compound & space group & system & method & remark & result \\
\hline
Mg2Cd5HgS8 & Fmm2 & - & PBEsol+D3 & - & hole mass (harmonic mean over directions) 0.364 m_e \\
InVTiC & P$\bar{3}$m1 & Sn substitutional on In, substitution level 1/8 & PBEsol & - & density of states within about 0.4 eV of the Fermi level 0.536 states/eV per atom \\
CuNi$_{3}$Co$_{2}$ & P$\bar{3}$m1 & neutral missing Cu atom, 36-atom supercell, elemental reference states & r2SCAN+rVV10 & doubtful: it includes the strain energy of another functional's geometry & formation energy 1.60 eV \\
ErNaCl$_{4}$ & P2/c & - & mBEEF & - & largest spin moment on one atom 2.793 μB \\